compound; space group; theory; result
orthorhombic LaNiRuGe2; F222; HSE; "C33 161.6 GPa; C44 91.58 GPa; Poisson's ratio (Hill) 0.238; polycrystalline longitudinal elastic wave velocity v_l 5.269 km/s; transverse wave speed c_T in a polycrystalline solid 3.090 km/s; Θ_D (elastic) 390.0 K"
tetragonal Ta5Mo2; I4/mmm; GGA-PBEsol; "C33 319.5 GPa; C44 58.38 GPa; Poisson's ratio (Hill) 0.365; polycrystalline longitudinal elastic wave velocity v_l 4.527 km/s; transverse wave speed c_T in a polycrystalline solid 2.088 km/s; Θ_D (elastic) 273.0 K"
FrZnBi; P-6m2; GGA-PBEsol; "C33 33.20 GPa; C44 9.19 GPa; Poisson's ratio (Hill) 0.258; polycrystalline longitudinal elastic wave velocity v_l 2.370 km/s; transverse wave speed c_T in a polycrystalline solid 1.354 km/s; Θ_D (elastic) 132.2 K"
trigonal Ta3W3C2N4; P3m1; HSE; "C33 953.9 GPa; C44 268.4 GPa; Poisson's ratio (Hill) 0.209"